Computed values

- Mg6Te5Se [C2/m], under uniaxial strain of -1.2% in the [010] direction: LAK hole effective mass (harmonic mean over directions) 0.378 m_0, strain energy 0.994 meV per atom, σ (uniaxial, tension positive) -1.032 GPa
- Pt5PbGe [P4/mmm]: r2SCAN ΔEf -0.26 eV per atom
- CsSnBiBr6 [P-31c]: PET-OMAD-S+D3(BJ) (machine-learned potential) (remark: doubtful: it relaxed to a cell whose proportions differ from the given one's by over 8%) cell volume per atom 38.4 A^3/atom
- VWMoSe6 [P3m1], cell parameters taken from NbWMoSe6: r²SCAN+rVV10 c13 12.03 GPa, c33 38.74 GPa, c44 14.19 GPa, highest spin magnetic moment among all atomic sites 1.137 Bohr magnetons, isotropic Poisson ratio (VRH) 0.217
- Co2Ni3Si10 [Immm], +1.2% biaxial strain in the (001) plane: GFN1-xTB (tight binding) cell volume per atom 14.5 A^3/atom
- TiAgAl [P6_3/mmc]: PET-OMat-S (machine-learned potential) G_VRH 54.33 GPa, polycrystalline Young's modulus (Hill) 139.3 GPa, c11 208.0 GPa, c12 77.46 GPa, c13 62.00 GPa, c33 153.7 GPa
- RbSeO2F [P21/m], -1.6% biaxial strain in the (001) plane: HSE03 calculated min. direct gap 4.907 eV
- AgAu7CuSn2 [Cm]: HSEsol mean density of states in a window of roughly ±0.4 eV centred on EF 0.271 states/eV per atom
- BaGd2Te3 [C2/m]: PET-OMat-S (machine-learned potential) G_VRH 21.04 GPa, polycrystalline Young's modulus (Hill) 54.31 GPa, Γ-point frequency of the computational cell's topmost phonon branch 135.1 cm^-1, isotropic Poisson ratio (VRH) 0.291, polycrystalline P-wave velocity 3.272 km/s, isotropic aggregate VS 1.776 km/s
- SrPtGe3 [I4mm], -4.5% biaxial strain parallel to (001): PBEsol cell volume per atom 19.4 A^3/atom
- SnMoSe4 [C2/m]: revTPSS (remark: doubtful: it includes the strain energy of another functional's geometry) ΔEf -0.33 eV per atom
- Pd8InSn2 [C2/m], on the lattice of Au8InSn2: PBEsol bulk modulus K 53 GPa